Computed values

Y2FeAl4Ga2 (I4/mmm, #139)
functional: hybrid DFT (HSE06)
remark: doubtful
energy of mixing from Y2FeGa6 and Y2FeAl6 in the Fm-3m structure: -0.953 meV/atom